Within r2SCAN with spin–orbit coupling, La2O3 in R-3 is found to have a valence-band spin splitting Δv of 0.00 meV, a linear-in-k valence-band spin-splitting parameter of 0.00 eV Å, a spin splitting ΔCB of 0.00 meV and a conduction-band spin-splitting coefficient α of 0.00 eV Å.
NaYGeCl6 in P-31c was studied in r2SCAN with spin–orbit coupling, where its valence-band spin splitting Δv equals 0.00 meV, its linear-in-k valence-band spin-splitting parameter equals 0.00 eV Å, its spin splitting ΔCB equals 0.00 meV and its conduction-band spin-splitting coefficient α equals 0.00 eV Å.
Within r2SCAN with spin–orbit coupling, CaPbCdCl6 in P-31c is found to have a valence-band spin splitting Δv of 0.00 meV, a linear-in-k valence-band spin-splitting parameter of 0.00 eV Å, a spin splitting ΔCB of 0.00 meV and a conduction-band spin-splitting coefficient α of 0.00 eV Å.
Within r2SCAN with spin–orbit coupling, K4SrP2S8 in Ibam is found to have a valence-band spin splitting Δv of 0.00 meV, a linear-in-k valence-band spin-splitting parameter of 0.00 eV Å, a spin splitting ΔCB of 0.00 meV and a conduction-band spin-splitting coefficient α of 0.00 eV Å.
C11H11ClN4O2 in Cc was studied in r2SCAN with spin–orbit coupling, where its valence-band spin splitting Δv equals 0.00 meV and its spin splitting ΔCB equals 0.00 meV.
Bi3InS6 in R3m was studied in r2SCAN with spin–orbit coupling, where its valence-band spin splitting Δv equals 15 meV, its linear-in-k valence-band spin-splitting parameter equals 0.24 eV Å, its spin splitting ΔCB equals 11 meV and its conduction-band spin-splitting coefficient α equals 0.45 eV Å.
RbBi3O4I2 in Amm2 was studied in r2SCAN with spin–orbit coupling, where its valence-band spin splitting Δv equals 3 meV, its linear-in-k valence-band spin-splitting parameter equals 0.09 eV Å, its spin splitting ΔCB equals 310 meV and its conduction-band spin-splitting coefficient α equals 1.7 eV Å.
Within r2SCAN with spin–orbit coupling, Cs3TlMo2O8 in P-3m1 is found to have a valence-band spin splitting Δv of 0.00 meV, a linear-in-k valence-band spin-splitting parameter of 0.00 eV Å, a spin splitting ΔCB of 0.00 meV and a conduction-band spin-splitting coefficient α of 0.00 eV Å.
Ba3Si6O9N4 in P3 was studied in r2SCAN with spin–orbit coupling, where its valence-band spin splitting Δv equals 1 meV and its spin splitting ΔCB equals 0.00 meV.
Within r2SCAN with spin–orbit coupling, Cs3AcV2O8 in P-3m1 is found to have a valence-band spin splitting Δv of 0.00 meV, a linear-in-k valence-band spin-splitting parameter of 0.00 eV Å, a spin splitting ΔCB of 0.00 meV and a conduction-band spin-splitting coefficient α of 0.00 eV Å.
C20H44Li2N4 in P-1 was studied in r2SCAN with spin–orbit coupling, where its valence-band spin splitting Δv equals 0.00 meV, its linear-in-k valence-band spin-splitting parameter equals 0.00 eV Å, its spin splitting ΔCB equals 0.00 meV and its conduction-band spin-splitting coefficient α equals 0.00 eV Å.
Within r2SCAN with spin–orbit coupling, Sc(NH3)3Cl3 in P-1 is found to have a valence-band spin splitting Δv of 0.00 meV, a linear-in-k valence-band spin-splitting parameter of 0.00 eV Å, a spin splitting ΔCB of 0.00 meV and a conduction-band spin-splitting coefficient α of 0.00 eV Å.
Sr2RhH5 in I4mm was studied in r2SCAN with spin–orbit coupling, where its valence-band spin splitting Δv equals 5 meV, its spin splitting ΔCB equals 0.00 meV and its conduction-band spin-splitting coefficient α equals 0.07 eV Å.
TlSnPS4 in Pna2_1 was studied in r2SCAN with spin–orbit coupling, where its valence-band spin splitting Δv equals 0.00 meV and its spin splitting ΔCB equals 0.00 meV.
strontium selenate (SrSeO4) in Cmce was studied in r2SCAN with spin–orbit coupling, where its valence-band spin splitting Δv equals 0.00 meV, its linear-in-k valence-band spin-splitting parameter equals 0.00 eV Å, its spin splitting ΔCB equals 0.00 meV and its conduction-band spin-splitting coefficient α equals 0.00 eV Å.
LiPbInO4 in Imma was studied in r2SCAN with spin–orbit coupling, where its valence-band spin splitting Δv equals 0.00 meV, its linear-in-k valence-band spin-splitting parameter equals 0.00 eV Å, its spin splitting ΔCB equals 0.00 meV and its conduction-band spin-splitting coefficient α equals 0.00 eV Å.
Within r2SCAN with spin–orbit coupling, Ca2InSbO6 in P2_1/c is found to have a valence-band spin splitting Δv of 0.00 meV, a linear-in-k valence-band spin-splitting parameter of 0.00 eV Å, a spin splitting ΔCB of 0.00 meV and a conduction-band spin-splitting coefficient α of 0.00 eV Å.
CaICl2 in P-1 was studied in r2SCAN with spin–orbit coupling, where its valence-band spin splitting Δv equals 0.00 meV, its linear-in-k valence-band spin-splitting parameter equals 0.00 eV Å, its spin splitting ΔCB equals 0.00 meV and its conduction-band spin-splitting coefficient α equals 0.00 eV Å.
Within r2SCAN with spin–orbit coupling, BaAl2SnS6 in C2/c is found to have a valence-band spin splitting Δv of 0.00 meV, a linear-in-k valence-band spin-splitting parameter of 0.00 eV Å, a spin splitting ΔCB of 0.00 meV and a conduction-band spin-splitting coefficient α of 0.00 eV Å.
Within r2SCAN with spin–orbit coupling, Hf2WO4(PO4)2 in Pbcn is found to have a valence-band spin splitting Δv of 0.00 meV, a linear-in-k valence-band spin-splitting parameter of 0.00 eV Å, a spin splitting ΔCB of 0.00 meV and a conduction-band spin-splitting coefficient α of 0.00 eV Å.
Cs2CdZn2S4 in C2/m was studied in r2SCAN with spin–orbit coupling, where its valence-band spin splitting Δv equals 0.00 meV, its linear-in-k valence-band spin-splitting parameter equals 0.00 eV Å, its spin splitting ΔCB equals 0.00 meV and its conduction-band spin-splitting coefficient α equals 0.00 eV Å.
Within r2SCAN with spin–orbit coupling, AlSCl in C2/m is found to have a valence-band spin splitting Δv of 0.00 meV, a linear-in-k valence-band spin-splitting parameter of 0.00 eV Å, a spin splitting ΔCB of 0.00 meV and a conduction-band spin-splitting coefficient α of 0.00 eV Å.
Within r2SCAN with spin–orbit coupling, Cs2ZnS2 in Ibam is found to have a valence-band spin splitting Δv of 0.00 meV, a linear-in-k valence-band spin-splitting parameter of 0.00 eV Å, a spin splitting ΔCB of 0.00 meV and a conduction-band spin-splitting coefficient α of 0.00 eV Å.
Within r2SCAN with spin–orbit coupling, Rb4Mg3Br10 in I4/mmm is found to have a valence-band spin splitting Δv of 0.00 meV, a linear-in-k valence-band spin-splitting parameter of 0.00 eV Å, a spin splitting ΔCB of 0.00 meV and a conduction-band spin-splitting coefficient α of 0.00 eV Å.